Simulation summary

Calculations on Si-site Fe (Fe_Si) in zinc blende silicon carbide (3C polytype, charge +1, spin 1/2, about D2d symmetry, nucleus: C with 4 Si at 1.88 to 1.89 Å, 3.62 Å from the atom with the most spin, mean of 4 alike) with HSE (remark: the ground state is unsure; may be spin-contaminated) yield a smallest-magnitude principal value of the ¹³C hyperfine tensor of 0.68 MHz, a ¹³C hyperfine principal value A_2 (intermediate in magnitude) of 0.98 MHz, a ¹³C hyperfine principal value A_zz (largest in magnitude) of 3.18 MHz and a core polarisation term of the ¹³C isotropic HFCC of 0.02 MHz.